Relaxed structures from a DFT study of interstitial N at the Si core of the basal 30° Shockley partial in SiC (P63mc)

They can include metastable forms and reference structures, such as a clean host or a free molecule. Learned potentials proposed many of the starting structures, and made any amorphous part.

The defect in the dipole's cell (C448NSi448, charge +1), relaxed in r2SCAN:
897
Lattice="19.1785 -20.1684 -0.681 18.2296 20.1684 0.7312 0 0 12.3107" pbc="T T T"
C 20.69 -0.311 0.019
Si 11.868 0.263 0.048
Si 17.14 0.311 0.037
Si 20.812 -2.2 0.149
C 15.394 -0.332 0.092
C 17.266 -17.958 0.178
Si 20.834 -17.333 0.19
C 20.885 -15.443 0.245
Si 19.105 -4.73 0.24
C 19.051 -2.834 0.169
C 24.432 -2.799 0.217
Si 15.492 -2.22 0.198
Si 26.207 -2.14 0.25
C 15.549 -15.435 0.27
Si 19.113 -14.809 0.253
C 19.14 -12.914 0.287
C 24.5 -12.928 0.317
Si 15.585 -12.287 0.316
Si 20.925 -12.29 0.292
C 15.592 -10.404 0.322
C 20.932 -10.398 0.308
Si 17.37 -9.771 0.303
Si 22.714 -9.764 0.333
C 17.364 -7.879 0.29
C 22.707 -7.861 0.335
Si 15.584 -7.261 0.301
Si 20.919 -7.244 0.296
C 15.564 -5.376 0.276
C 20.899 -5.352 0.259
Si 13.783 -4.757 0.313
Si 24.474 -4.699 0.305
C 13.743 -2.864 0.278
Si 10.25 -2.319 0.337
C 13.803 -12.904 0.351
C 10.258 -10.39 0.418
C 26.288 -10.409 0.395
Si 12.038 -9.773 0.369
C 12.034 -7.893 0.354
Si 10.254 -7.285 0.414
Si 26.285 -7.22 0.413
C 10.25 -5.414 0.42
C 26.281 -5.306 0.394
Si 28.071 -9.775 0.459
C 28.068 -7.861 0.488
Si 8.479 -4.785 0.493
C 8.486 -2.907 0.534
C 31.674 -5.353 0.6
Si 29.897 -4.706 0.553
C 29.938 -2.804 0.608
Si 4.998 -2.222 0.648
Si 8.666 0.246 0.591
C 3.219 -2.845 0.663
Si 31.754 -2.196 0.685
C 5.071 -0.328 0.747
C 31.872 -0.299 0.818
Si 3.324 0.312 0.774
Si 35.42 0.321 0.822
Si 30.135 0.343 0.879
C 3.423 2.202 0.871
Si 7.049 2.785 0.938
Si 33.739 2.846 0.94
C 8.846 2.113 0.99
C 30.195 2.241 0.996
C 7.088 4.683 0.997
Si 5.302 5.336 0.965
Si 32.016 5.377 1.049
Si 7.111 7.855 1.046
Si 28.476 2.976 1.105
C 28.486 4.829 1.138
Si 10.696 5.293 1.124
C 10.689 7.208 1.128
Si 26.709 5.439 1.216
C 26.708 7.308 1.217
Si 12.471 7.849 1.209
Si 28.487 7.909 1.156
C 12.465 9.75 1.22
Si 24.925 10.402 1.221
C 24.929 12.282 1.219
C 24.985 2.271 1.279
C 12.496 4.681 1.26
C 23.175 4.764 1.312
Si 16.072 5.35 1.328
Si 21.395 5.382 1.337
C 16.05 7.246 1.284
C 21.38 7.271 1.305
Si 17.824 7.878 1.303
Si 23.149 7.905 1.277
C 17.817 9.766 1.291
C 23.148 9.781 1.26
Si 14.248 10.387 1.263
Si 19.595 10.402 1.289
C 14.254 12.289 1.283
C 19.603 12.294 1.297
Si 12.474 12.917 1.252
Si 17.828 12.915 1.306
Si 23.158 12.91 1.266
C 17.853 14.805 1.337
C 23.174 14.792 1.298
Si 16.083 15.436 1.337
Si 21.41 15.431 1.334
Si 25.042 0.368 1.381
C 14.339 2.188 1.424
C 19.698 2.219 1.427
Si 12.521 2.783 1.355
Si 17.909 2.839 1.428
Si 23.209 2.881 1.357
C 17.861 4.727 1.357
C 16.132 17.333 1.394
Si 17.923 17.963 1.411
C 23.321 -0.286 1.527
Si 19.797 0.324 1.543
C 17.999 19.859 1.485
C 18.056 -0.322 1.584
Si 14.45 0.297 1.604
C 19.928 -17.96 1.713
Si 18.166 -17.329 1.728
C 16.396 -2.847 1.739
C 21.732 -2.818 1.712
Si 18.152 -2.21 1.697
Si 23.499 -2.173 1.713
C 12.663 -0.353 1.697
C 18.212 -15.44 1.785
Si 16.445 -14.805 1.811
Si 21.791 -14.816 1.795
C 16.469 -12.913 1.846
C 21.818 -12.916 1.829
Si 18.252 -12.289 1.831
C 18.26 -10.401 1.841
Si 20.039 -9.767 1.844
C 14.696 -7.881 1.848
C 20.033 -7.869 1.836
Si 18.249 -7.252 1.824
C 18.229 -5.363 1.791
C 23.586 -5.33 1.846
Si 16.443 -4.74 1.798
Si 21.785 -4.715 1.793
Si 12.829 -2.235 1.809
Si 12.924 -12.273 1.902
Si 23.606 -12.295 1.854
C 12.928 -10.398 1.9
C 23.61 -10.397 1.878
Si 14.703 -9.771 1.864
Si 25.394 -9.764 1.925
C 25.389 -7.849 1.94
Si 12.914 -7.266 1.882
Si 23.6 -7.229 1.879
C 12.895 -5.38 1.868
Si 11.114 -4.759 1.943
Si 27.194 -4.654 1.937
C 27.207 -2.715 1.869
Si 9.365 -9.773 1.967
C 9.363 -7.899 1.958
Si 7.59 -7.275 2.018
Si 28.967 -7.231 2.043
C 7.598 -5.401 2.043
C 11.068 -2.833 1.951
C 28.977 -5.321 2.062
Si 5.838 -4.75 2.102
Si 7.665 -2.26 2.116
Si 29.05 -2.164 2.148
Si 32.585 -4.728 2.16
C 5.875 -2.857 2.161
C 32.635 -2.828 2.221
Si 2.347 -2.209 2.212
C 7.825 -0.369 2.195
Si 34.435 -2.204 2.259
C 2.416 -0.314 2.289
C 34.526 -0.308 2.35
Si 0.665 0.318 2.309
Si 6.024 0.286 2.276
Si 27.624 0.563 2.293
C 29.266 -0.29 2.429
Si 32.776 0.329 2.374
C 6.123 2.173 2.444
Si 4.342 2.818 2.427
C 32.846 2.219 2.474
Si 31.099 2.868 2.532
C 4.392 4.712 2.487
Si 9.779 2.724 2.62
C 9.79 4.643 2.627
C 31.123 4.752 2.593
Si 7.999 5.306 2.561
C 8.007 7.218 2.589
C 27.611 2.383 2.675
Si 29.371 5.426 2.667
C 29.375 7.298 2.689
Si 9.792 7.845 2.657
C 9.787 9.751 2.686
Si 11.57 10.387 2.75
C 26.013 -0.22 2.849
Si 25.844 2.963 2.771
C 25.827 4.82 2.769
Si 13.392 5.327 2.801
Si 24.046 5.415 2.83
C 13.374 7.228 2.762
C 18.717 7.258 2.848
C 24.04 7.293 2.812
Si 15.152 7.865 2.811
Si 20.488 7.892 2.842
Si 25.815 7.909 2.766
C 15.143 9.758 2.807
C 20.484 9.775 2.826
C 25.815 9.78 2.752
Si 16.924 10.394 2.828
Si 22.26 10.406 2.805
C 11.571 12.297 2.776
C 16.932 12.291 2.841
C 22.267 12.292 2.807
Si 15.154 12.912 2.831
Si 20.495 12.916 2.836
C 11.605 2.133 2.897
C 22.344 2.243 2.919
Si 20.563 2.857 2.948
C 15.188 4.713 2.868
C 20.52 4.743 2.889
Si 18.737 5.365 2.888
C 15.18 14.806 2.861
C 20.516 14.802 2.867
Si 18.749 15.436 2.885
C 18.793 17.33 2.941
Si 22.432 0.35 3.047
C 17.034 2.206 2.977
Si 15.235 2.823 2.952
C 15.404 -0.335 3.137
C 20.7 -0.307 3.106
Si 17.148 0.311 3.096
Si 20.825 -2.196 3.233
C 17.268 -17.958 3.257
Si 20.835 -17.334 3.265
C 15.55 -15.436 3.349
C 20.886 -15.443 3.322
Si 19.113 -14.809 3.33
C 20.903 -5.347 3.34
Si 19.109 -4.727 3.32
C 13.744 -2.868 3.335
C 19.059 -2.831 3.252
C 24.46 -2.772 3.289
Si 15.493 -2.223 3.264
Si 26.233 -2.075 3.329
Si 11.791 0.253 3.297
C 13.804 -12.904 3.43
C 19.14 -12.914 3.364
C 24.499 -12.925 3.395
Si 15.585 -12.287 3.393
Si 20.926 -12.29 3.369
C 15.592 -10.404 3.397
C 20.933 -10.397 3.385
Si 12.037 -9.774 3.446
Si 17.37 -9.771 3.38
Si 22.715 -9.763 3.411
C 12.034 -7.894 3.431
C 17.363 -7.879 3.366
C 22.709 -7.858 3.412
Si 15.584 -7.261 3.378
Si 20.921 -7.241 3.375
C 15.565 -5.376 3.351
Si 13.784 -4.758 3.386
Si 24.488 -4.68 3.381
C 10.256 -10.391 3.498
C 26.288 -10.406 3.471
Si 28.071 -9.774 3.536
Si 10.253 -7.286 3.482
Si 26.289 -7.212 3.488
C 10.248 -5.417 3.49
C 26.29 -5.293 3.468
C 28.069 -7.859 3.564
Si 8.476 -4.791 3.582
Si 29.899 -4.711 3.631
C 8.474 -2.918 3.645
Si 10.229 -2.317 3.598
C 31.676 -5.355 3.677
C 3.219 -2.844 3.734
C 29.943 -2.81 3.69
Si 4.999 -2.222 3.717
Si 31.758 -2.196 3.766
C 5.08 -0.328 3.79
Si 3.327 0.311 3.831
Si 8.592 0.261 3.841
C 31.887 -0.298 3.904
Si 35.424 0.32 3.905
Si 30.156 0.356 3.939
C 3.425 2.201 3.945
Si 7.034 2.801 4.022
Si 33.742 2.846 4.02
Si 5.298 5.341 4.043
C 8.81 2.136 4.086
C 30.214 2.243 4.076
C 7.08 4.693 4.076
Si 32.019 5.377 4.128
Si 7.111 7.856 4.123
C 10.217 -0.508 4.16
Si 28.497 2.956 4.176
C 28.485 4.812 4.223
Si 10.698 5.293 4.198
C 10.69 7.208 4.204
Si 28.485 7.907 4.239
Si 25.057 0.503 4.272
C 24.97 2.345 4.317
C 12.501 4.686 4.331
Si 26.706 5.419 4.301
C 26.707 7.295 4.3
Si 12.472 7.848 4.286
C 12.465 9.75 4.297
C 23.149 9.779 4.339
Si 14.249 10.387 4.34
Si 24.925 10.403 4.298
C 24.929 12.282 4.295
Si 12.475 12.917 4.329
Si 23.158 12.911 4.342
Si 12.534 2.794 4.427
Si 23.197 2.91 4.424
C 17.86 4.727 4.436
C 23.168 4.781 4.387
Si 16.071 5.348 4.406
Si 21.391 5.39 4.414
C 16.05 7.245 4.362
C 21.378 7.276 4.383
Si 17.824 7.878 4.381
Si 23.15 7.903 4.356
C 17.817 9.766 4.369
Si 19.595 10.402 4.367
C 14.254 12.288 4.36
C 19.603 12.294 4.375
Si 17.828 12.915 4.384
C 17.853 14.805 4.415
C 23.174 14.793 4.371
Si 16.082 15.436 4.415
Si 21.41 15.432 4.409
C 14.355 2.19 4.496
C 19.7 2.219 4.506
Si 17.909 2.838 4.506
C 16.131 17.332 4.473
Si 17.923 17.962 4.491
C 23.398 -0.26 4.601
Si 19.798 0.325 4.626
C 18.001 19.858 4.568
C 18.045 -0.318 4.664
Si 14.535 0.297 4.666
C 19.932 -17.961 4.791
Si 18.168 -17.33 4.807
C 16.388 -2.842 4.816
C 21.766 -2.803 4.794
Si 18.148 -2.207 4.774
Si 23.549 -2.154 4.795
C 12.847 -0.368 4.753
C 18.214 -15.441 4.863
Si 16.447 -14.805 4.89
Si 21.788 -14.812 4.873
C 16.469 -12.913 4.924
C 21.816 -12.914 4.906
Si 18.252 -12.289 4.908
Si 23.606 -12.296 4.932
C 18.259 -10.401 4.918
Si 14.708 -9.777 4.941
Si 20.039 -9.767 4.921
C 14.706 -7.894 4.925
C 20.031 -7.87 4.912
Si 18.247 -7.251 4.901
C 12.929 -5.42 4.945
C 18.226 -5.362 4.867
C 23.596 -5.323 4.92
Si 16.439 -4.737 4.876
Si 21.797 -4.707 4.87
Si 12.874 -2.262 4.883
Si 12.924 -12.274 4.98
C 12.928 -10.398 4.978
C 23.61 -10.397 4.955
Si 9.365 -9.77 5.046
Si 25.395 -9.764 5.001
C 9.365 -7.892 5.037
C 25.392 -7.849 5.014
Si 12.931 -7.286 4.96
Si 23.603 -7.227 4.955
Si 11.155 -4.838 5.017
Si 27.199 -4.661 5.019
C 11.168 -3.009 5.02
C 27.211 -2.715 4.981
Si 7.588 -7.277 5.097
Si 28.968 -7.235 5.121
C 7.59 -5.406 5.123
C 28.98 -5.328 5.14
Si 5.829 -4.756 5.181
Si 32.585 -4.73 5.238
C 5.843 -2.87 5.241
Si 7.602 -2.252 5.197
Si 29.043 -2.178 5.22
C 32.635 -2.831 5.301
Si 2.354 -2.209 5.29
Si 34.436 -2.205 5.339
C 7.613 -0.359 5.295
N 26.227 -0.091 5.327
C 2.436 -0.314 5.366
C 34.527 -0.309 5.432
Si 0.674 0.317 5.388
Si 5.927 0.302 5.367
C 29.255 -0.278 5.456
Si 32.78 0.328 5.455
C 6.099 2.187 5.524
Si 4.332 2.83 5.507
C 32.85 2.217 5.556
Si 31.107 2.867 5.614
C 4.386 4.719 5.565
Si 8.001 5.307 5.638
Si 27.708 0.575 5.697
Si 9.797 2.737 5.688
C 9.795 4.65 5.704
C 31.125 4.75 5.673
Si 29.373 5.42 5.747
C 8.007 7.219 5.667
Si 9.793 7.843 5.734
C 27.617 2.372 5.756
C 13.373 7.226 5.841
C 29.375 7.292 5.767
Si 25.816 7.907 5.845
C 9.788 9.75 5.763
C 25.816 9.779 5.829
Si 11.57 10.386 5.827
C 10.243 -0.517 5.9
Si 25.822 2.903 5.871
C 15.187 4.712 5.949
C 25.82 4.777 5.863
Si 13.39 5.323 5.881
Si 24.046 5.403 5.913
C 18.718 7.258 5.926
C 24.042 7.284 5.892
Si 15.151 7.863 5.889
Si 20.489 7.891 5.921
C 15.143 9.757 5.885
C 20.484 9.774 5.905
Si 16.924 10.393 5.906
Si 22.26 10.406 5.883
C 11.572 12.295 5.854
C 16.932 12.29 5.919
C 22.268 12.293 5.885
Si 15.154 12.912 5.908
Si 20.495 12.917 5.914
C 15.18 14.805 5.939
C 20.518 14.803 5.945
C 11.636 2.152 5.957
C 22.359 2.246 5.995
Si 15.232 2.822 6.032
Si 20.57 2.855 6.027
C 20.523 4.742 5.966
Si 18.739 5.364 5.966
Si 18.751 15.436 5.963
C 18.797 17.331 6.02
Si 22.476 0.357 6.123
C 17.032 2.207 6.059
C 15.396 -0.331 6.246
C 20.727 -0.302 6.176
Si 11.867 0.263 6.204
Si 17.144 0.312 6.191
C 17.269 -17.959 6.337
Si 20.834 -17.333 6.345
C 19.063 -2.829 6.323
Si 20.83 -2.193 6.304
C 15.551 -15.436 6.428
C 20.885 -15.443 6.4
Si 19.113 -14.809 6.408
C 19.14 -12.914 6.442
Si 20.925 -12.29 6.447
C 17.363 -7.879 6.445
Si 20.921 -7.242 6.449
C 15.564 -5.376 6.431
C 20.904 -5.349 6.41
Si 19.11 -4.726 6.393
C 13.744 -2.864 6.433
C 24.491 -2.768 6.388
Si 15.493 -2.219 6.353
C 13.805 -12.905 6.508
C 24.5 -12.929 6.472
Si 15.586 -12.287 6.473
C 15.592 -10.404 6.477
C 20.933 -10.397 6.462
C 26.288 -10.408 6.548
Si 12.036 -9.775 6.525
Si 17.37 -9.771 6.458
Si 22.715 -9.763 6.487
C 12.033 -7.894 6.51
C 22.709 -7.86 6.486
Si 15.583 -7.261 6.456
Si 13.783 -4.756 6.468
Si 24.493 -4.691 6.461
Si 10.249 -2.319 6.492
C 10.256 -10.394 6.575
Si 28.072 -9.778 6.613
C 28.071 -7.865 6.642
Si 10.253 -7.285 6.569
Si 26.289 -7.225 6.566
C 10.25 -5.414 6.575
C 26.294 -5.311 6.551
Si 8.479 -4.785 6.649
Si 26.333 -2.248 6.573
Si 29.897 -4.719 6.709
C 8.486 -2.907 6.689
C 26.326 -0.372 6.746
Si 8.665 0.246 6.747
C 31.676 -5.356 6.756
C 3.219 -2.845 6.818
C 29.938 -2.812 6.767
Si 4.998 -2.222 6.803
Si 31.756 -2.203 6.845
C 5.072 -0.328 6.902
Si 3.324 0.312 6.929
C 31.875 -0.304 6.981
Si 35.422 0.319 6.985
Si 30.155 0.352 7.037
C 3.423 2.202 7.026
C 8.845 2.113 7.145
Si 7.048 2.785 7.093
Si 33.743 2.845 7.102
Si 5.302 5.336 7.12
C 30.212 2.239 7.156
C 7.088 4.683 7.152
Si 32.02 5.376 7.209
Si 7.111 7.855 7.2
Si 28.498 2.96 7.276
C 28.484 4.809 7.302
Si 10.696 5.293 7.279
C 10.689 7.207 7.282
Si 28.485 7.904 7.316
C 12.495 4.681 7.415
Si 26.704 5.414 7.379
C 16.05 7.245 7.439
C 26.707 7.29 7.375
Si 12.472 7.848 7.363
Si 23.151 7.899 7.433
C 12.466 9.748 7.374
C 17.817 9.766 7.446
C 23.148 9.777 7.416
Si 14.249 10.385 7.418
Si 19.594 10.401 7.445
Si 24.925 10.401 7.376
C 14.255 12.287 7.438
C 24.928 12.281 7.374
Si 12.476 12.914 7.407
Si 23.158 12.91 7.421
C 24.976 2.236 7.457
Si 12.521 2.784 7.511
Si 23.204 2.874 7.521
C 17.862 4.727 7.513
C 23.177 4.757 7.47
Si 16.073 5.349 7.483
Si 21.396 5.379 7.494
C 21.381 7.268 7.461
Si 17.824 7.877 7.459
C 19.603 12.294 7.452
Si 17.828 12.914 7.462
C 17.853 14.804 7.493
C 23.174 14.792 7.453
Si 16.082 15.435 7.493
Si 21.41 15.431 7.49
C 14.339 2.188 7.579
C 19.703 2.219 7.582
Si 17.912 2.839 7.582
C 16.131 17.332 7.552
Si 17.923 17.962 7.569
C 18.001 19.858 7.645
C 18.062 -0.321 7.734
C 23.341 -0.304 7.714
Si 19.807 0.324 7.695
Si 18.154 -2.209 7.848
Si 14.45 0.297 7.758
Si 25.035 0.366 7.802
C 19.929 -17.96 7.87
Si 18.167 -17.329 7.885
C 18.214 -15.44 7.941
Si 21.792 -14.816 7.95
C 18.229 -5.364 7.942
Si 21.786 -4.72 7.946
C 16.398 -2.846 7.891
C 21.741 -2.822 7.868
Si 23.513 -2.193 7.879
C 12.662 -0.353 7.851
Si 16.447 -14.805 7.968
C 16.47 -12.913 8.002
C 21.817 -12.917 7.984
Si 18.252 -12.289 7.986
Si 23.605 -12.297 8.009
C 18.26 -10.401 7.995
C 23.609 -10.399 8.031
Si 14.703 -9.771 8.019
Si 20.04 -9.767 7.998
C 14.695 -7.882 8.003
C 20.033 -7.87 7.988
Si 12.914 -7.266 8.037
Si 18.249 -7.252 7.977
Si 23.601 -7.234 8.03
C 12.895 -5.38 8.023
C 23.589 -5.333 7.994
Si 16.443 -4.739 7.952
Si 12.829 -2.235 7.964
Si 12.924 -12.275 8.058
C 12.927 -10.4 8.055
Si 9.363 -9.774 8.123
Si 25.394 -9.768 8.079
C 9.362 -7.9 8.113
C 25.39 -7.857 8.093
Si 11.114 -4.759 8.098
Si 27.208 -4.729 8.127
C 11.068 -2.833 8.106
C 27.243 -2.844 8.115
Si 7.589 -7.275 8.173
Si 28.976 -7.25 8.201
C 7.598 -5.401 8.198
C 28.993 -5.352 8.223
Si 5.838 -4.75 8.258
Si 32.584 -4.73 8.318
C 5.875 -2.857 8.316
Si 7.665 -2.26 8.271
Si 29.046 -2.206 8.311
C 7.825 -0.369 8.35
C 32.632 -2.831 8.381
Si 2.348 -2.209 8.368
Si 34.433 -2.205 8.418
C 2.417 -0.314 8.445
Si 6.024 0.286 8.431
C 29.176 -0.296 8.517
C 34.516 -0.309 8.511
Si 0.666 0.318 8.466
Si 32.763 0.327 8.542
Si 27.518 0.465 8.568
C 6.123 2.173 8.599
C 32.844 2.216 8.635
Si 4.343 2.818 8.583
C 4.393 4.712 8.642
Si 31.1 2.864 8.7
Si 7.999 5.306 8.716
C 8.007 7.218 8.744
C 27.583 2.297 8.79
Si 9.779 2.724 8.775
C 9.79 4.642 8.782
C 31.124 4.748 8.751
Si 29.369 5.415 8.829
C 29.374 7.29 8.844
Si 9.792 7.843 8.812
C 9.788 9.748 8.841
C 25.821 4.785 8.938
C 13.374 7.228 8.918
Si 25.815 7.905 8.921
C 25.814 9.776 8.906
Si 11.573 10.381 8.905
C 11.577 12.287 8.933
Si 25.827 2.919 8.962
C 15.188 4.712 9.023
C 20.522 4.739 9.045
Si 13.392 5.326 8.956
Si 18.739 5.363 9.044
Si 24.045 5.401 8.992
C 18.718 7.257 9.004
C 24.041 7.282 8.969
Si 15.152 7.864 8.967
Si 20.489 7.888 8.998
C 15.143 9.757 8.963
C 20.484 9.772 8.982
Si 16.924 10.394 8.983
Si 22.26 10.405 8.96
C 16.932 12.29 8.996
C 22.267 12.291 8.962
Si 15.154 12.911 8.986
Si 20.495 12.916 8.992
C 15.179 14.805 9.017
C 20.516 14.802 9.023
Si 18.75 15.435 9.041
C 11.605 2.133 9.053
C 17.035 2.206 9.131
C 22.346 2.231 9.082
Si 15.235 2.823 9.106
Si 20.565 2.852 9.107
C 18.794 17.329 9.097
Si 17.147 0.31 9.247
Si 22.426 0.337 9.226
C 15.403 -0.335 9.289
C 20.691 -0.313 9.259
C 26.035 -0.288 9.315
C 17.267 -17.958 9.414
Si 20.836 -17.334 9.421
C 19.053 -2.834 9.403
Si 15.492 -2.223 9.417
Si 20.815 -2.202 9.384
C 15.551 -15.435 9.504
C 20.886 -15.443 9.478
Si 19.114 -14.809 9.486
C 19.14 -12.914 9.52
C 24.498 -12.926 9.55
Si 15.586 -12.287 9.548
Si 20.925 -12.29 9.524
C 20.932 -10.398 9.54
Si 17.37 -9.772 9.535
C 17.364 -7.879 9.52
Si 15.584 -7.261 9.533
Si 20.92 -7.246 9.528
C 15.565 -5.376 9.505
C 20.899 -5.354 9.49
Si 13.784 -4.759 9.54
Si 19.106 -4.73 9.472
Si 24.479 -4.71 9.541
C 13.744 -2.868 9.489
C 24.448 -2.806 9.458
Si 26.237 -2.176 9.533
Si 11.791 0.253 9.452
C 13.806 -12.905 9.585
C 15.592 -10.404 9.552
C 26.287 -10.41 9.627
Si 12.037 -9.774 9.601
Si 22.714 -9.766 9.565
C 12.034 -7.894 9.587
C 22.708 -7.863 9.564
Si 10.253 -7.286 9.637
C 10.249 -5.417 9.645
C 26.279 -5.338 9.637
C 10.256 -10.391 9.652
Si 28.072 -9.78 9.692
C 28.07 -7.869 9.721
Si 26.284 -7.239 9.651
Si 8.477 -4.791 9.738
C 31.676 -5.356 9.835
Si 29.899 -4.716 9.792
C 8.474 -2.918 9.8
Si 10.229 -2.317 9.753
C 3.22 -2.844 9.89
C 29.939 -2.806 9.856
Si 4.999 -2.222 9.872
Si 31.748 -2.196 9.926
C 5.081 -0.328 9.945
Si 3.328 0.311 9.986
Si 8.593 0.261 9.996
C 31.827 -0.297 10.054
Si 35.421 0.32 10.061
Si 30.071 0.354 10.117
C 3.426 2.201 10.1
C 8.81 2.136 10.241
C 30.189 2.236 10.228
Si 7.035 2.8 10.178
Si 33.741 2.846 10.178
C 7.08 4.693 10.232
Si 5.298 5.341 10.198
C 10.217 -0.508 10.316
Si 28.458 2.907 10.34
Si 32.019 5.375 10.285
Si 7.11 7.854 10.279
C 28.473 4.783 10.365
Si 10.698 5.293 10.354
C 10.69 7.207 10.359
Si 12.472 7.847 10.442
Si 28.485 7.908 10.391
C 24.929 12.282 10.45
C 24.982 2.259 10.532
C 12.501 4.685 10.486
C 23.175 4.757 10.547
Si 26.706 5.418 10.455
C 16.049 7.244 10.517
C 21.381 7.268 10.538
C 26.708 7.294 10.451
Si 17.824 7.877 10.536
Si 23.15 7.902 10.51
C 12.466 9.747 10.454
C 17.816 9.766 10.524
C 23.148 9.779 10.492
Si 14.249 10.385 10.496
Si 19.595 10.401 10.522
Si 24.925 10.403 10.452
C 14.255 12.287 10.516
C 19.603 12.293 10.53
Si 12.475 12.914 10.486
Si 17.828 12.914 10.54
Si 23.158 12.911 10.496
C 23.174 14.793 10.526
Si 12.535 2.793 10.582
Si 23.208 2.873 10.597
C 17.86 4.726 10.591
Si 16.071 5.348 10.561
Si 21.396 5.379 10.571
C 17.853 14.804 10.571
Si 16.083 15.435 10.571
Si 21.41 15.432 10.565
C 16.132 17.331 10.629
Si 17.923 17.962 10.646
Si 25.083 0.368 10.731
C 14.355 2.189 10.651
C 19.696 2.216 10.661
Si 17.907 2.837 10.661
C 18 19.858 10.723
C 18.035 -0.321 10.816
C 23.344 -0.291 10.768
Si 14.536 0.296 10.82
Si 19.783 0.321 10.777
C 19.932 -17.961 10.946
C 21.732 -2.822 10.944
Si 18.142 -2.21 10.928
Si 23.499 -2.181 10.949
C 12.847 -0.368 10.908
Si 18.168 -17.33 10.961
C 18.214 -15.44 11.018
Si 16.447 -14.804 11.045
Si 21.788 -14.812 11.029
C 18.224 -5.364 11.022
Si 16.437 -4.738 11.031
Si 21.783 -4.72 11.025
C 16.384 -2.844 10.971
Si 12.874 -2.262 11.038
C 16.469 -12.912 11.08
C 21.815 -12.915 11.062
Si 12.923 -12.275 11.133
Si 18.252 -12.289 11.064
Si 23.604 -12.297 11.088
C 12.928 -10.398 11.132
C 18.259 -10.401 11.073
C 23.608 -10.4 11.111
Si 14.708 -9.777 11.096
Si 20.039 -9.768 11.076
C 14.707 -7.894 11.081
C 20.031 -7.871 11.068
Si 12.931 -7.286 11.115
Si 18.247 -7.253 11.056
Si 23.598 -7.238 11.111
C 12.929 -5.419 11.1
C 23.583 -5.34 11.076
C 27.198 -2.755 11.117
Si 9.365 -9.769 11.2
Si 25.393 -9.77 11.16
C 9.365 -7.891 11.191
C 25.387 -7.861 11.177
Si 11.155 -4.838 11.172
Si 27.19 -4.683 11.177
C 11.168 -3.009 11.175
Si 7.588 -7.277 11.252
Si 28.968 -7.238 11.277
C 7.59 -5.405 11.278
C 28.977 -5.331 11.298
Si 5.829 -4.756 11.336
Si 32.586 -4.728 11.394
C 5.843 -2.87 11.396
Si 7.602 -2.252 11.353
Si 2.355 -2.209 11.445
Si 29.021 -2.163 11.387
C 32.635 -2.829 11.454
Si 34.433 -2.204 11.492
C 7.613 -0.359 11.45
C 2.436 -0.314 11.521
Si 0.675 0.317 11.542
Si 5.928 0.302 11.522
C 29.149 -0.268 11.633
C 34.514 -0.307 11.579
Si 32.759 0.329 11.603
C 6.099 2.187 11.679
C 32.839 2.218 11.706
Si 4.332 2.83 11.663
C 4.386 4.719 11.72
Si 9.798 2.737 11.843
Si 31.089 2.863 11.768
C 31.121 4.748 11.824
Si 8.001 5.306 11.793
C 8.007 7.218 11.823
C 27.578 2.374 11.894
C 9.795 4.65 11.859
Si 29.367 5.414 11.891
C 29.374 7.29 11.914
Si 9.793 7.842 11.891
C 9.788 9.748 11.92
Si 25.826 2.944 12.029
C 25.818 4.808 12.013
Si 13.39 5.323 12.037
C 13.373 7.226 11.997
C 24.039 7.29 12.046
Si 15.151 7.863 12.045
Si 25.815 7.911 11.996
C 15.143 9.757 12.041
C 25.815 9.782 11.982
Si 11.57 10.385 11.983
Si 22.26 10.407 12.037
C 11.572 12.294 12.01
C 22.268 12.294 12.04
C 10.243 -0.517 12.055
C 11.636 2.152 12.112
C 15.186 4.711 12.104
C 20.522 4.74 12.122
Si 18.739 5.364 12.121
Si 24.044 5.41 12.067
C 18.718 7.257 12.081
Si 20.489 7.889 12.075
C 20.484 9.773 12.059
Si 16.924 10.393 12.061
C 16.932 12.29 12.074
Si 15.154 12.912 12.064
Si 20.496 12.917 12.069
C 15.18 14.805 12.095
C 20.518 14.803 12.1
Si 18.751 15.436 12.118
C 25.943 -0.29 12.218
C 17.031 2.206 12.214
C 22.345 2.234 12.156
Si 15.231 2.822 12.187
Si 20.565 2.853 12.183
C 18.798 17.331 12.174
Si 22.427 0.34 12.28
Si 27.582 0.556 12.259
